## TaNbAsP [Imm2], (010) surface, 5.1 Å film
r2SCAN results
remark: doubtful: it includes the strain energy of another functional's geometry
surface energy σ: 2.68 J/m2

## In2Sb6Se6TeS5, ultrathin sheet
PET-OMAD-S (machine-learned potential) results
mixing energy relative to isostructural InSb3Se3Te3 and InSb3Se3S3 sheets: 20.44 meV per atom

## Ta [Im-3m], (110) surface, 9.4 Å film
PBE results
vacuum work function: 4.76 eV
measured: work function 4.8 eV (single crystal, (110) face, linear temperature fit extrapolated to 0 K, thermionic emission)

## Ti2CTe2 [I4/mmm], Sb substituting for Te, 1 in 10
SevenNet-l3i5 (machine-learned potential) results
remark: doubtful: it includes the strain energy of another functional's geometry
ΔE_sub: 1.40 eV

## rhombohedral Pt3Se4S2 [R3, no. 146]
PBEsol results
remark: doubtful
DOS near EF (about ±0.4 eV): 0.207 states/eV per atom

## monoclinic ZrTaS4 [P2/m, no. 10], ultrathin sheet, 2 layers
PBE results
theoretical E_gap: 0.00 eV

## monoclinic InGa5Se6 [Cm, no. 8], ultrathin sheet, 1 layer
PET-OMat-S+D3(BJ) (machine-learned potential) results
cleavage energy Ecl: 0.30 J/m2

## monoclinic Pt2Ni2GeSi3 [Pm, no. 6], neutral Si vacancy (next to 4 Ni and 1 Pt), 32-atom cell, from the pure elements
r2SCAN results
remark: doubtful: it includes the strain energy of another functional's geometry
formation energy E_f: 1.12 eV